Within PBE0-D3(BJ) on r2SCAN+rVV10 geometries, one Xe atom in amorphous SiBCN with 8% H (modelled as Si28B24N54C8H10) (remark: not checked against measurements; the glass is a bond-switching model; in some cells counted from a lower form of the glass, or what the saddle joins is unconfirmed, or a structure isn't fully relaxed, or the barrier is only a lower bound for its path, or one of the path's saddles is unconfirmed, so the barrier may be too low) is found to have a barrier to diffusion (highest point of the easiest path through the glass, relative to the lowest site, median over 5 cells) of 3.31 eV.
Within r2SCAN on r2SCAN+rVV10 geometries, one He atom in glassy Ta3N5 (remark: not checked against measurements; a learned potential made the glass; in some cells counted from a lower form of the glass) is found to have a barrier to diffusion (highest point of the easiest path through the glass, relative to the lowest site, median over 5 cells) of 1.62 eV.